Calculated properties

Formula  Symmetry  System  Functional  Remark  Result  experiment
Pt2NiCu9  P-3m1  (0001) surface, 12.5 Å film  r²SCAN+rVV10  -  calculated band gap 0.0 eV  -
HfNb2N  P4/nmm  (100) surface, 4.9 Å film  r2SCAN meta-GGA  -  mean nearest-neighbour (NN) spacing 2.251 Å; geometric slab thickness excluding atomic radii 3.161 Å; shortest interatomic distance d_min 2.003 Å  -
Hf2Nb2CN3  P2/m  (110) surface, 13.3 Å film  DFT (PBEsol)  -  density of electronic states g(E) within roughly 0.2 eV on either side of the Fermi level 0.369 states/eV per atom  -
wurtzite ZnS  -  antimony-for-zinc substitution (SbZn), dopant: Sb, 25%  DFT (PBEsol)  -  calculated electronic gap between occupied and empty levels 0.000 eV  -
CrMnRh₆  P6̄m2, No. 187  -  r2SCAN meta-GGA  -  density of electronic states g(E) within roughly 0.4 eV on either side of the Fermi level 1.195 states/eV per atom; spin polarization around the Fermi energy 37.10 %; largest atomic spin magnetic moment 3.820 μ_B  -
Ti4GaC3  P63/mmc  Nb substituting for Ti (3-fold site), 3.12% Nb  mBEEF  -  density of electronic states g(E) within roughly 0.4 eV on either side of the Fermi level 0.251 states/eV per atom  -
PdAuO₂  P6₃/mmc, No. 194  indium-for-gold substitution (InAu), on 1 of 8 sublattice sites  HSE06 hybrid DFT  doubtful: the cells may differ in a second way, such as a distortion that only some of them made, so their differences needn't come from the stated change  ΔE_sub -1.8 eV  -
CuGa₂AsSe₂  Cmc2₁, No. 36  -  SOGGA  -  calculated band gap 0.2 eV  -
Co  -  (0001) film, about 15 Å thick, with Fe for the outermost Co  HSE06 hybrid DFT  -  vacuum work function 4.0 eV  -
LiCNS  Pnma, No. 62  neutral carbon antisite on the sulfur site (CS), calculated in a cell of 32 atoms  evGW0@r²SCAN  -  calculated electronic gap between occupied and empty levels 4.166 eV  -
Ti₄MoAl₃  Cm, No. 8  neutral titanium-site vacancy (VTi) (next to 2 Al, 2 Mo and 8 Ti), calculated in a cell of 32 atoms  r²SCAN+D3(BJ)-ATM  -  density of electronic states g(E) within roughly 0.4 eV on either side of the Fermi level 0.839 states/eV per atom  -
Y₂Ni₃  Cmce, No. 64  -  HSE12s  -  calculated band gap 0.0 eV  -
Y₂PtSi₃  Fmmm, No. 69  neutral platinum-site vacancy (VPt), 24-atom supercell, referenced to the pure elements  OFR2  doubtful: it includes the strain energy of another functional's geometry  formation energy E_f 3.1 eV  -
(001) NiTi₂O₅ surface  Cmcm, No. 63  9.8 Å thin film  PBEsol+DMFT  -  largest persistent d-electron local moment in the paramagnet 1.867 μ_B; maximum short-time (τ = 0) d-shell moment 1.910 μ_B  -
(101̄0) UCoSn surface  P6̄2m, No. 189  12.0 Å thin film  DFT (PBEsol)  -  calculated band gap 0.0 eV  bulk UCoSn (ZrNiAl type, P-62m): band gap 0 eV (a metal, no gap)
SrIr  Pnma, No. 62  -  PET-OMat-S (machine-learned potential)  -  average volume per atom 28 Å³ per atom  -
Nb5Pd4As4  I4/m  (110) surface, 22.2 Å film  HSE06 hybrid DFT  -  density of electronic states g(E) within roughly 0.2 eV on either side of the Fermi level 0.335 states/eV per atom  -
RbKMnF₆  F4̄3m, No. 216  -  r²SCAN+rVV10  -  total magnetic moment per atom 0.3 Bohr magnetons per atom  -
Ca2La2Pd2CuAg  Cm  -  HISS  -  calculated band gap 0.0 eV  -
CaCuAu₃Al₈  C2/m, No. 12  -  MACE-MPA-0 (machine-learned potential)  -  Hill-averaged shear modulus GH 36.84 GPa; Young's modulus (Voigt–Reuss–Hill average) 98.40 GPa; highest zone-center phonon frequency of the computed cell 359.2 cm^-1; Poisson's ratio (Hill) 0.336; polycrystalline longitudinal elastic wave velocity vl 4.698 km s⁻¹; transverse sound velocity vt of the polycrystalline aggregate 2.337 km s⁻¹  -
Zr₃RuFe₂  P4/mmm, No. 123  neutral zirconium-site vacancy (VZr) (8-fold site), 24-atom supercell, referenced to the pure elements  PET-OMat-S (machine-learned potential)  -  formation energy E_f 3.9 eV  -
CaNiSi₃  I4mm, No. 107  neutral silicon-site vacancy (VSi) (5-fold site), 25-atom supercell, referenced to the pure elements  r²SCAN+rVV10  -  formation energy E_f 1.3 eV  -
Sr₃Al₂Hf₃O₁₂  R3, No. 146  neutral aluminum-site vacancy (VAl) (site 2 of 2), calculated in a cell of 40 atoms  r²SCAN+D3(BJ)-ATM  -  net magnetic moment of the simulation cell (spin only) 3 μ_B; largest atomic spin magnetic moment 0.610 μ_B  -
Ti₉In₃O₂  P3̄m1, No. 164  niobium-for-titanium substitution (NbTi) (13-fold site), on 1 of 18 sublattice sites  HSE06 hybrid DFT  -  density of electronic states g(E) within roughly 0.4 eV on either side of the Fermi level 0.520 states/eV per atom  -